Calculated properties

crystal & case & method & remark & result \\
\hline
the aqueous conversion of [CoCl2(OH)(H2O)3] (octahedral, singlet) to [CoCl2(OH)(H2O)3] (octahedral, quintet) & - & PBE0-D3(BJ)/SMD//B3LYP-D4 with no outer waters & not checked against measurements; a closed shell was kept, though an open one is lower & standard Gibbs energy change at 25 °C -31.1 kJ mol⁻¹ \\
conversion of adsorbed Si3H8 and adsorbed chlorine into adsorbed SiH3SiH2SiH2 and adsorbed HCl on Co/Si-terminated CoSi(100) & - & optB88-vdW//rev-vdW-DF2 & not checked against measurements; an adsorbate has partly split & reaction energy with each species adsorbed separately 0.75 eV \\
a-InGaZnO4 (cooling rate 270 K/ps) & O atom (bonded to 1 Ga and 2 Zn at 1.84 to 1.97 Å), no defects, quench #2 & HSE06 on r2SCAN geometries & such values missed their lab check; a learned potential made the glass; the sign means little, as η is near 1 & oxygen-17 quadrupolar coupling C_Q 3.65 MHz \\
BCl3/Si(100) adsorption system, bare p(2×2) substrate with buckled dimers & molecular adsorbate, areal density 0.85 nm⁻² & RPA@PBEsol//r2SCAN+rVV10 & not checked against measurements; at best metastable, as a reacted form is lower in r2SCAN+rVV10 & energy of adsorption, negative when adsorption is favorable -0.89 eV \\
wurtzite-phase Ga0.67Sc0.33N (0001) layer between two grounded Ti-terminated TiN (111) contacts & monodomain ordered-alloy slab of 8 cation planes, minority cations forming zigzag chains, NaCl-structure TiN strained to be commensurate with the slab & LDA on r2SCAN+rVV10 geometries & the same calculation in r2SCAN+rVV10 missed its lab check; an interface reacted; includes any change in the interface's bonding & change in electron barrier height on polarisation reversal (pointing away from the electrode minus towards it) 0.67 eV \\
Hf(OtBu)4 adsorbed on bare TiN(100) & molecular adsorbate, areal density 0.56 nm⁻² & rev-vdW-DF2 & - & closest bonding distance of adsorbate Hf to surface N 2.01 Å \\
SiClF3 on Si-terminated h-MoSi2(10-11) & - & detailed balance with unit sticking on r2SCAN+rVV10//rev-vdW-DF2 & the same calculation in rev-vdW-DF2 missed its lab check on binding energies & lg(k_des/s⁻¹) at T = 200 °C 12.9; lg(k_des/s⁻¹) at T = 300 °C 13.3; lg(k_des/s⁻¹) at T = 400 °C 13.5 \\
4H-carborundum & boron interstitial, polytype 4H, defect charge +1, excl. free-carrier scattering, directional avg. & HSE06 (partly with r2SCAN force constants) + T-matrix and Boltzmann transport & the same calculation in r2SCAN missed its lab check on dopants that give free carriers; the defect's scattering is probably a little low; from a small supercell, whose images affect the defect strongly & lattice thermal conductivity κL (300 K, 1e17 defects/cm³) 471 W m-1 K-1; lattice thermal conductivity at room temperature for a defect concentration of 1 × 10¹⁸ cm⁻³ 465 W m-1 K-1; phonon contribution to the thermal conductivity at room temperature with 1 × 10¹⁹ defects per cm³ 422 W m-1 K-1; lattice heat conductivity for 1 × 10²⁰ defects per cubic centimetre at room temperature 285 W m-1 K-1; phonon thermal conductivity at room temperature and a defect density of 1 × 10²¹ cm⁻³ 146 W m-1 K-1 \\